DFT results

compound & symmetry & theory & result \\
\hline
GaNi₂La₅ & I4/mcm, No. 140 & r2SCAN & plasma frequency 1.99 eV; rms Fermi velocity 2.41 ×10⁵ m/s; resistivity times mean free path 33.2 ×10⁻¹⁶ Ω m²; lowest plasma frequency 1.93 eV; highest plasma frequency 2.03 eV; resistivity times mean free path along best axis 32.1 ×10⁻¹⁶ Ω m² \\
BaSb₂S₄ & Cc, No. 9 & r²SCAN+rVV10 & hole mass (at 4° from a) 1.1 m_e; hole mass (along b) 1.6 m_e; hole mass (at 4° from the normal to the ab plane) 2.8 m_e \\